First-principles data

With DFT-r2SCAN, we obtain for CeThAsTe2 (space group Cmcm) (remark: the magnetic order is undecided) a magnetic moment per atom of 0.0 μ_B/atom. Calculations on a 4H-SiC sample with 10^18.1 aluminum impurity atoms per cubic centimeter, grown at an anion share of 1 and a temperature of 1600 °C with HSE06 with charged-cell correction yield an acceptor level above the valence band maximum of 0.213 eV. With DFT-r2SCAN, we obtain for cubic MgPtIn (space group No. 216) an average volume per atom of 21 A^3/atom. With DFT-PBE, we obtain for cubic IrBe (space group No. 221) a magnetic moment per atom of 0.0 μ_B/atom. With DFT-r2SCAN, we obtain for tetragonal ZrCuGe2 (space group No. 129) a formation energy per atom of -0.5 eV per atom. With DFT-r2SCAN, we obtain for antiperovskite MgNi3C (remark: the magnetic order is undecided) a highest magnetic moment on any atom of 0.16 μB, a magnetic polarization J of 0.12 T, an abs(P(E_F)) of 65 % and an energy by which FM order is favored over the best competing order of 1 meV per magnetic atom. With DFT-r2SCAN, we obtain for orthorhombic RhCu6Au (space group No. 63) a formation energy per atom of 0.0 eV per atom. Calculations on a (1-10)-oriented surface of triclinic V2Mo2O11 (space group No. 2) with r²SCAN+rVV10 yield a semilocal IP of 8.16 eV and a CBM depth below vacuum (semi-local functional) of 6.53 eV. Calculations on tetragonal NaBaSb (space group No. 129) with DFT-HSE06 yield a calculated energy band gap of 1.0 eV. Calculations on the (001) surface of MgHfPd (space group P4/nmm) with RPBE yield a hydrogen adsorption energy calculated with the RPBE functional of -0.06 eV, a RPBE adsorption energy of CO of -0.49 eV and a RPBE adsorption energy difference ΔE_H − ΔE_CO of 0.43 eV. With r²SCAN+rVV10, we obtain for tetragonal Zr3Hg2H5 (space group No. 129) a formation energy per atom of -0.5 eV per atom. With DFT-r2SCAN, we obtain for monoclinic Na3B2H6(BH4) (space group No. 6) a formation energy per atom of -0.3 eV per atom. Calculations on a (21-30)-oriented surface of hexagonal MgAu3 (space group No. 194) with DFT-r2SCAN yield a surface energy γ of 1.0 J m-2. With DFT-r2SCAN, we obtain for tetragonal BaPrFe2Si6 (space group No. 99) a formation energy per atom of -0.3 eV per atom. Calculations on orthorhombic Cs2SnCl4 (space group No. 41) with r²SCAN+rVV10 yield an average volume per atom of 37 A^3/atom. Calculations on tetragonal BaTb2PdO5 (space group No. 127) with DFT-r2SCAN yield a theoretical density of 8.47 g/cm^3 and a decomposition energy ΔE_d (compound minus competing phases) of -16 meV per atom. With our DFT code (PBEsol), we obtain for Si: the Si(001) surface with 1 B, 1 Cl and 2 H added, structure 7be0f8 an E − E_start of -0.23 eV. Calculations on tetragonal Li2HfPtSb2 (space group No. 115) with r²SCAN+rVV10 yield an average volume per atom of 21 A^3/atom. With DFT-PBE, we obtain for the (112) surface of Au3Cd (space group I4/mmm) a surface energy γ of 0.7 J m-2. With r²SCAN+rVV10, we obtain for the (110) surface of B20 RuGe (space group P213) a surface energy γ of 2.1 J m-2. Calculations on NaScBr3F (space group Cmmm) with r²SCAN+rVV10 yield an average volume per atom of 27 A^3/atom. With DFT-PBE, we obtain for tetragonal LaNi2As2 (space group No. 129) an average volume per atom of 17 A^3/atom. With VASP (PBE, rigid bands), we obtain for CN|Si4|F at +2% strain with 20×10¹² electrons per cm² a gate bias of -1.77 V and a capacitance-equivalent SiO₂ thickness of 1.82 nm. With DFT-r2SCAN, we obtain for rhombohedral Sm2PaPO4 (space group No. 166) a theoretical density of 8.05 g/cm^3 and a decomposition energy ΔE_d (compound minus competing phases) of 40 meV per atom.